Computed values

According to r2SCAN, Mn3CuPo4 (space group P-42m) has a formation enthalpy of -0.2 eV per atom. According to r2SCAN, a MnRhB(001) slab (space group Pnma, orthorhombic) has a workfunction of 4.1 eV. At the r2SCAN+rVV10 level, TiGeNbTe₄ (space group P-1, triclinic) shows a formation enthalpy of -0.6 eV per atom. According to r2SCAN+rVV10, AlPSe₂S₂ (space group P222, orthorhombic) has a density ρ of 2.86 g/cm3, a formation energy with respect to competing phases of 35 meV per atom and an E_coh per atom of 3.69 eV per atom. According to r2SCAN, SrLa₅Ni₂N₆ (space group P4/nmm, tetragonal) (remark: the magnetic order is undecided) has a magnetic moment per atom of 0.1 μB/atom. According to r2SCAN+U, CoGa₂O₅ (space group P-1, triclinic) has a mean atomic volume of 11 Å3/atom. At the r2SCAN level, LaMn2B6 (space group Immm) shows a largest local moment of 2.24 μ_B, a saturation magnetization of 0.00 T, a spin polarization ratio at the Fermi energy (absolute value) of 0.00 % and an energy gain of the FM state over the most stable alternative spin configuration of -129 meV per magnetic atom. At the r2SCAN level, Co2NiIr3 (space group P-62m) shows a largest local moment of 2.20 μ_B, a saturation magnetization of 1.04 T, a spin polarization ratio at the Fermi energy (absolute value) of 41 % and an energy gain of the FM state over the most stable alternative spin configuration of 95 meV per magnetic atom. According to PBEsol, Ti2Zn3Si (space group Cmcm) has a mean atomic volume of 14 Å3/atom. According to r2SCAN, YThFe₄B₄ (space group P4/mmm, tetragonal) (non-spin-polarized) has a density ρ of 7.75 g/cm3, an E_coh per atom of 5.60 eV per atom and a density of states at the Fermi level of 0.894 per eV per atom. According to r2SCAN, lanthanum disilicate (space group C2/m, monoclinic) has a calculated lowest direct bandgap of 3.93 eV. According to r2SCAN, SrZnS₂ (space group Pca2₁, orthorhombic) has a magnetic moment per atom of 0.0 μB/atom. According to r2SCAN+U, Ga₂Cr₂VO₈ (space group C2/m, monoclinic) has a largest local moment of 2.40 μ_B, a saturation magnetization of 0.00 T and an energy gain of the FM state over the most stable alternative spin configuration of -0.8 meV per magnetic atom. According to r2SCAN, LiAgGeO₂ (space group P4₂/mnm, tetragonal) has a density ρ of 4.60 g/cm3, a formation energy with respect to competing phases of 353 meV per atom and an E_coh per atom of 4.00 eV per atom. At the r2SCAN level, Sc2Si (space group Pnma) shows a mean atomic volume of 20 Å3/atom. At the r2SCAN+U level, CuMnInO4 (space group P2/m) shows a calculated VBM–CBM gap of 1.0 eV.